Calculated properties

r²SCAN+rVV10 run on Mg2Fe2Se5 (#12) finished: highest magnetic moment on any atom = 2.81 Bohr magnetons, magnetization = 0.00 T, abs(P(EF)) = 0.00 %, energy of the lowest non-ferromagnetic order relative to the ferromagnetic state = -196 meV per magnetic atom